Simulation summary

## RaGa2Br6, sheet
HSE06 hybrid DFT results
E_vac − E_CBM: 2.96 eV